## Lu<sub>7</sub>Ir<sub>5</sub>Te<sub>8</sub> in Amm2
r2SCAN results
magnetization M: 0.00 Bohr magnetons per atom